a free film of polar orthorhombic (Pmn21) HfO2 (with water at a chemical potential of -1.5 eV from a free molecule's energy at 0 K, from bulk and surface energies alone) was studied in r²SCAN+rVV10 (remark: this method missed its lab check; rough under about 2 nm), where its thickness below which it is more stable than the monoclinic (P21/c) phase (at that phase's density) equals 0.58 nm.